Simulation summary

URh₂Si₂ (#139)
functional: r2SCAN
net spin moment: 0.0 μ_B/atom